Formula, Space group, Method, Minimum V–Br interatomic distance [Å], Minimum K–Br interatomic distance [Å], Minimum Cs–Br interatomic distance [Å]
Br6 Cs1 K1 V1, Cm, r²SCAN+U+rVV10, 2.48, 3.46, 3.62